r²SCAN with HSE06 band edges predicts that the point defect v_O in BO2SeY in Cmc21 (Wyckoff position 4a (0, 0.03, 0.08)) has a charge-state transition level (-/0) referenced to the VBM of 3.09 eV and a charge-state transition level (-/0) under the CBM of 0.19 eV.